We ran r²SCAN+rVV10 on a short-circuited CoSi$_{2}$(001)/HfO$_{2}$(001)/CoSi$_{2}$(001) capacitor with a ferroelectric Pca2_1 film and Co-terminated electrodes (8 cation planes thick, fluorite-type CoSi2 strained to fit the film, abrupt single-domain model, polarization counted from cubic fluorite, at the interface that the polarization points away from) (remark: not checked against measurements; the electrode is strained by up to 5.6%) and found that its number of contacts per unit area between film O and electrode Co atoms is 15.3 per nm², its shortest contact distance between film O and electrode Co atoms is 2.03 Å, its avg. contact length, film O to electrode Co is 2.03 Å, its number of contacts per unit area between film Hf and electrode Co atoms is 22.9 per nm², its shortest contact distance between film Hf and electrode Co atoms is 3.22 Å and its avg. contact length, film Hf to electrode Co is 3.45 Å.
We ran r²SCAN+rVV10 on a tetragonal P4mm PbTiO$_{3}$(001) slab between two Co-terminated CoAl(001) contacts held at the same potential (17 cation planes thick, ending in TiO2, CsCl-type CoAl strained to fit the film, abrupt single-domain model, at the interface that the polarization points toward) (remark: not checked against measurements) and found that its number of contacts per unit area between film O and electrode Co atoms is 13.3 per nm², its shortest contact distance between film O and electrode Co atoms is 1.92 Å, its avg. contact length, film O to electrode Co is 1.92 Å, its number of contacts per unit area between film Ti and electrode Co atoms is 26.6 per nm², its shortest contact distance between film Ti and electrode Co atoms is 2.58 Å and its avg. contact length, film Ti to electrode Co is 2.58 Å.
When a tetragonal P4mm KNbO$_{3}$(001) slab between two Co-terminated CoAl(001) contacts held at the same potential (17 cation planes thick, ending in NbO2, CsCl-type CoAl strained to fit the film, abrupt single-domain model, at the interface that the polarization points toward) is calculated with r²SCAN+rVV10 (remark: not checked against measurements), the number of contacts per unit area between film O and electrode Co atoms is 12.7 per nm², the shortest contact distance between film O and electrode Co atoms is 1.90 Å, the avg. contact length, film O to electrode Co is 1.90 Å, the number of contacts per unit area between film Nb and electrode Co atoms is 25.4 per nm², the shortest contact distance between film Nb and electrode Co atoms is 2.67 Å and the avg. contact length, film Nb to electrode Co is 2.67 Å.